Crystal; Case; Functional; Remark; A_iso(¹¹⁵In) [MHz]; A_min(¹¹⁵In) (hyperfine principal value of smallest magnitude) [MHz]; Principal hyperfine parameter A_ii of ¹¹⁵In (second largest in magnitude) [MHz]; Principal ¹¹⁵In hyperfine coupling constant of greatest magnitude [MHz]
low-density a-InGaZnO₄ (ρ = 4.75 g/cm³); "In atom (neighbours O at 2.07, 2.14, 2.17 and 2.17 Å; nearest metal In at 3.02 Å; 2.03 Å from the defect) with the most spin in its sphere at an O vacancy (charge +1; the missing O was bonded to 3 In; nearest metals In at 2.0 Å, In at 2.2 Å, In at 2.3 Å, Ga at 3.3 Å and Ga at 3.7 Å)"; HSE06 on r²SCAN geometries; "not checked against measurements; a learned potential made the glass; this method's Ga and In couplings were 30 to 70% too small in two measured radicals; the isotropic part lacks core polarization; this form is never the stable one in HSE06"; 2874; 2816; 2820; 2985